Crystal, Symmetry, System, Functional, Largest displacement of a host atom [angstrom]
Al1 In1 O2, R-3m, "Oᵢ[0], 28 atoms per supercell", r2SCAN meta-GGA, 0.279